Simulation summary

formula	space group	case	theory	adsorption energy E_ads of CH3 on a surface anion [eV]
Na3LiNiSn4O12	P2/m	(001) surface, on: anion	r²SCAN	-0.07